Simulation summary

At the r²SCAN level, PdInSb (Cmce) shows a formation energy of -0.34 eV per atom.
According to HSE06, Cu2ReCl6 (R-3) has a calculated band gap of 2.12 eV.
According to the study of adsorption in BEEF-vdW (on RPBE's structures), a (130)-oriented ScAu2Ga surface (Cmcm) (slab: large) has a spread of the adsorption energy of H over BEEF-vdW's ensemble of 0.05 eV, a spread of the adsorption energy of S over BEEF-vdW's ensemble of 0.14 eV and a spread of the adsorption energy of H less that of S over BEEF-vdW's ensemble of 0.14 eV.
At the HSE06+D3 level, ordered Cd0.5Zn0.5GeN2 (Pc) shows a calculated least direct gap of 2.90 eV, a calculated band gap with spin-orbit coupling of 2.89 eV, a density of 6.60 g/cm³ and an energy above competing phases of 31 meV/atom.
According to r²SCAN+rVV10, the (001) surface of CsIr2As2 (I4/mmm) has a work function of 1.62 eV.
At the r²SCAN level, Li3Y7Ge2S8 (P-1) shows a shear modulus of 43 GPa and a Young's modulus of 104 GPa.
According to r²SCAN+rVV10, cobalt ditelluride (CoTe2) (Pa-3) has a largest atomic moment of 1.10 μB, a magnetisation of 0.18 T, a size of the spin polarisation at Fermi level of 83 % and a lead of parallel spins over the best other order of 119 meV per magnetic atom.
At the r²SCAN+U level, FeTi3TaO10 (C2/m) shows a formation energy of -2.98 eV per atom.
At the r²SCAN+rVV10 level, Ga4Al2SbAs5 (P3m1) shows a bulk modulus of 71 GPa.
At the r²SCAN+D4 level, HTeO3 (Pna21) shows a magnetic moment of 0.00 μB per atom.
At the r²SCAN+rVV10 level, zinc(II) iodide (ZnI2) (P-3m1) shows a volume of 31.8 Å³ per atom.
According to HSE06, BaSr2Mg2Cu2As2P2 (P-3) has a calculated least direct gap of 1.57 eV, a calculated band gap with spin-orbit coupling of 1.15 eV, a density of 4.50 g/cm³ and an energy above competing phases of 36 meV/atom.
According to rev-vdW-DF2, Th2Te3 (I4/mmm) has a density of 9.36 g/cm³, an energy above competing phases of 104 meV/atom and a states at Fermi level of 0.84 per eV per atom.
At the r²SCAN level, a (01-18)-oriented Lu2ZrWRu4 surface (R-3m) shows a surface energy of 2.10 J/m².
Measurements on TiO2 (I41/amd) find a band gap of 3.26 eV (anatase). At the evGW0 level, anatase titanium(IV) oxide shows a calculated band gap of 4.18 eV.
According to r²SCAN, Sc3BiN (Cmcm) has a calculated band gap of 0.00 eV.
At the r²SCAN level, a (001)-oriented Dy10TiSi9O34 surface (Cm) shows a surface energy of 1.38 J/m².
According to r²SCAN+U+rVV10, NaNi2ScO6 (C2/m) has a bulk modulus of 69 GPa.
According to r²SCAN+D4, HgSb2O6 (P-31m) has a formation energy of -1.33 eV per atom.
According to r²SCAN+rVV10, Na2Mg2OS2 (I4/mmm) has a formation energy of -1.86 eV per atom.
According to r²SCAN, Pt2Hf7N6 (R-3m) has a shear modulus of 105 GPa and a Young's modulus of 274 GPa.
At the r²SCAN level, MgInAsTe (R3m) shows a bulk modulus of 46 GPa.
At the r²SCAN+D4 level, Ga2CrTe3 (R3m) shows a bulk modulus of 39 GPa.
According to HSE06, chalcopyrite Ga0.5Al0.5N has a calculated least direct gap of 4.23 eV.